DFT results

Q: What does r2SCAN+rVV10 give for the reaction C8H20NSi* → CH2* + C7H18NSi* at a full inhibitor layer of (tert-butyl)(dimethylamino)dimethylsilane (bound by SiMe2(tBu)(NMe2) → SiC8H20N* + ½ H2; 2.0 per nm²) on bare W(110) (1.48 nm² cell) (remark: this method missed its lab check on layers' densities and losses; the products may lie far above their lowest places)?
A: The reaction energy (to the adsorbed products) is -0.14 eV.

Task: estimate the rev-vdW-DF2//r2SCAN+rVV10 result for the reaction Ru(tmm)(CO)3 → Ru(tmm)(CO)2* + CO (Ru(tmm)(CO)3 = tricarbonyl(trimethylenemethane)ruthenium) at a full inhibitor layer of aniline (bound by aniline → C6H6N* + H*; 1.7 per nm²) on bare a-HfO$_2$ (cell footprint 1.19 nm²) (remark: not checked against measurements; one patch of a glass that a learned potential made).
Answer: reaction energy (from the separated reactants to the adsorbed products) 0.80 eV and reaction energy (from the separated reactants to the separated products) 0.78 eV

Task: estimate the RPBE//r2SCAN+rVV10 result for the reaction Hf(OtBu)4 → Hf(OtBu)3* + OtBu* (Hf(OtBu)4 = tetrakis(tert-butoxo)hafnium) on Ru(0001) with O adatoms occupying 25% of the hcp hollow sites in a (2×2) array (cell footprint 1.76 nm²) (remark: not checked against measurements).
Answer: reaction energy (from the separated reactants to the adsorbed products, with the surface annealed) 1.77 eV

Task: estimate the r2SCAN+rVV10 result for the reaction Ru(dmpd)2 → C14H21Ru* + H* (by C-H scission; Ru(dmpd)2 = bis(2,4-dimethylpentadienyl)ruthenium) at a full inhibitor layer of aniline (bound by aniline → C6H6N* + ½ H2; 5.4 per nm²), less one molecule per cell, on clean Cu(111) surface (cell footprint 1.48 nm²) (remark: not checked against measurements; a product has no bond to the surface, and might desorb).
Answer: reaction energy (from the separated reactants to the adsorbed products) 0.85 eV

Task: estimate the r2SCAN+rVV10 result for the reaction Hf(NMe2)4 → Hf(NMe2)3* + NMe2* (Hf(NMe2)4 = tetrakis(dimethylamido)hafnium) at a full inhibitor layer of pyridine (bound by pyridine → C5H4N* + ½ H2; 4.2 per nm²), less one molecule per cell, on clean Pt(111) surface (cell footprint 1.67 nm²) (remark: not checked against measurements).
Answer: reaction energy (from the separated reactants to the adsorbed products) 0.78 eV

Q: What does ωB97M-V//r2SCAN+rVV10 give for the reaction O-H* + Ru(tmm)(CO)3 → O-Ru(CO)3(tmm·H)* (Ru(tmm)(CO)3 = tricarbonyl(trimethylenemethane)ruthenium) at a full inhibitor layer of (dimethylamino)trimethylsilane (bound by SiMe3(NMe2) + H* → SiC3H9* + C2H7N; 2.5 per nm²) on hydroxylated α-cristobalite SiO$_2$(101) (4.9 single silanols/nm²) (cell footprint 1.63 nm²) (remark: not checked against measurements)?
A: The reaction energy (from the separated reactants to the adsorbed products) is 0.65 eV.

Task: estimate the rev-vdW-DF2//r2SCAN+rVV10 result for the reaction Ru(cymene)* + H2 → Ru(H2)* + cymene on amorphous MoO3 with 4.1 OH per nm² (a model of molybdenum's native oxide), carrying the product of Ru(cymene)(chd) → Ru(cymene)* + chd (cell footprint 1.46 nm²) (remark: not checked against measurements; a structure isn't fully relaxed; its electronic state is in doubt; one patch of a glass that a learned potential made; the precursor's own reaction is doubtful).
Answer: reaction energy (from the separated reactants to the separated products) 1.45 eV

Task: estimate the optB88-vdW//r2SCAN+rVV10 result for the reaction Mo(PhEt)2 → C16H19Mo* + H* (by C-H scission, with the H going to the surface's N; Mo(PhEt)2 = bis(ethylbenzene)molybdenum) on clean c-TaN(100), distorted (cell footprint 1.54 nm²) (remark: not checked against measurements; a structure isn't fully relaxed; its electronic state is in doubt; the ideal slab's distortion is peculiar to this cell).
Answer: reaction energy (from the separated reactants to the adsorbed products) -1.45 eV

Q: What does optB88-vdW//r2SCAN+rVV10 give for the reaction C5H9O2* + H2 → tBuCOOH + H* at a full inhibitor layer of pivalic acid (bound by tBuCOOH → C5H9O2* + ½ H2; 3.9 per nm²) on clean TiN(100) (cell footprint 1.78 nm²) (remark: r2SCAN+rVV10 missed its lab check on layers' densities and losses; the reference surface relaxed to a lower form)?
A: The reaction energy (from the separated reactants to the adsorbed products) is 1.69 eV, the reaction energy (from the separated reactants to the separated products) is 2.30 eV and the desorption energy of the gaseous product is 0.60 eV.

Task: estimate the optB88-vdW//r2SCAN+rVV10 result for the reaction [C6H6N]* + HfCl4 → Cl* + [C6H6N]HfCl3* at a full inhibitor layer of aniline (bound by aniline → C6H6N* + ½ H2; 3.9 per nm²), less one molecule per cell, on Mo(110) with a (2×1) array of threefold-coordinated O adatoms at a coverage of 0.5 ML (cell footprint 1.82 nm²) (remark: not checked against measurements).
Answer: reaction energy (from the separated reactants to the adsorbed products) -0.39 eV and reaction energy (from the separated reactants to the separated products) 1.90 eV

Q: What does r2SCAN+rVV10 give for the reaction Mo(PhEt)2 → Mo(PhEt)* + PhEt (Mo(PhEt)2 = bis(ethylbenzene)molybdenum) on bare a-Al$_2$O$_3$ (cell footprint 1.11 nm²) (remark: not checked against measurements; one patch of a glass that a learned potential made)?
A: The reaction energy (from the separated reactants to the separated products) is 0.04 eV.

Task: estimate the optB88-vdW//r2SCAN+rVV10 result for the reaction N-H* + Hf(MeCp)2Me(OMe) → N-Hf(MeCp)2(OMe)* + CH4 (Hf(MeCp)2Me(OMe) = methoxo(methyl)bis(methylcyclopentadienyl)hafnium) on Si(100)-(2×1):NH$_2$,H (one pair per dimer, NH$_2$ confined to one side of the dimer row) (cell footprint 1.18 nm²) (remark: not checked against measurements).
Answer: reaction energy (from the separated reactants to the adsorbed products) -1.86 eV, reaction energy (from the separated reactants to the separated products) -1.72 eV and desorption energy of the gaseous product 0.15 eV

Task: estimate the optB88-vdW//r2SCAN+rVV10 result for the reaction Ru(C5H5)* + H2 → RuH* + CpH on β-Si3N4(0001) with 6.0 OH and 6.0 NH per nm², carrying the product of O-H* + RuCp2 → O-Ru(C5H5)* + CpH (cell footprint 1.50 nm²) (remark: not checked against measurements; the slab has a lower form).
Answer: reaction energy (from the separated reactants to the separated products) 2.71 eV